When HgMoO4 [C2/c, no. 15] is calculated with r²SCAN, the theoretical density is 7.24 g/cm3, the energy above the lowest-energy combination of other phases is -63 meV atom⁻¹ and the cohesive energy is 4.49 eV atom⁻¹. We ran r²SCAN on Mg3Rh2Hg [P-3m1] and found that its theoretical density is 8.25 g/cm3, its energy above the lowest-energy combination of other phases is 37 meV atom⁻¹, its cohesive energy is 3.15 eV atom⁻¹ and its electronic density of states at the Fermi level N(EF) is 0.59 per eV per atom. When Cu8AuGa7O16 [P1] is calculated with r²SCAN, the total magnetic moment per atom is 0.06 μ_B/atom. When Hf5Ge3 [P63/mcm, no. 193] is calculated with PBEsol, the mean atomic volume is 18.6 A^3/atom. When ordered W0.75Mo0.25 [Fm-3m, no. 225] is calculated with PBEsol, the theoretical density is 17.23 g/cm3, the energy above the lowest-energy combination of other phases is 3 meV atom⁻¹ and the electronic density of states at the Fermi level N(EF) is 0.52 per eV per atom. When BiS2 [C2/m, no. 12] is calculated with G0W0 from r2SCAN (with r2SCAN's spin-orbit coupling added), the computed G0W0+SOC direct–fundamental gap difference is 0.07 eV. We ran HSE06 on CaMg2Bi2 [P-3m1] and found that its total magnetic moment per atom is 0.00 μ_B/atom. When wurtzite-stannite Cu2HgGeS4 [Pmn21, no. 31] is calculated with r2SCANh, the E_form is -0.41 eV atom⁻¹.